Formula, Symmetry, System, Method, Remark, Result, experimental value
bcc Fe, #229, -, PW91, -, density of states within about 0.2 eV of the Fermi level 0.967 states/eV per atom; mean Fermi velocity 3.839 10⁵ m/s; spin polarisation near the Fermi level 35.22 %; largest spin moment on one atom 2.289 μB, "ordered moment = 2.175 μB (α, for Fe, 300 K, spin moment)"
AuAg3, P63/mmc, "(0001) surface, 4.7 Å film", RPBE, doubtful, density of states within about 0.2 eV of the Fermi level 0.262 states/eV per atom, -
Ti2Zr, #191, -, DFT-PBEsol, -, density of states within about 0.2 eV of the Fermi level 1.087 states/eV per atom; mean Fermi velocity 2.537 10⁵ m/s, -
RuHf, -, "(110)-oriented slab, approx. thickness 11 Å, Nb instead of the outermost Hf", revPBE, -, density of states within about 0.2 eV of the Fermi level 0.567 states/eV per atom, -
L12 PtNi3, Pm-3m, "(111) surface, 4.2 Å film", WC, -, density of states within about 0.2 eV of the Fermi level 1.856 states/eV per atom; spin polarisation near the Fermi level -76.88 %; largest spin moment on one atom 0.780 μB, -
ordered Ta0.5Nb0.5N(11-20) surface, #187, d_slab = 4.4 Å, DFT (LDA), -, density of states within about 0.2 eV of the Fermi level 0.749 states/eV per atom, -
rutile MoO2(100) surface, #136, d_slab = 7.0 Å, DFT (LDA), doubtful, density of states within about 0.2 eV of the Fermi level 0.821 states/eV per atom; spin polarisation near the Fermi level 4.08 %; largest spin moment on one atom 0.584 μB, -
Heusler InCo2Fe(110) surface, #225, d_slab = 6.2 Å, DFT-PBEsol, -, density of states within about 0.2 eV of the Fermi level 0.971 states/eV per atom; spin polarisation near the Fermi level -58.25 %; largest spin moment on one atom 2.783 μB, -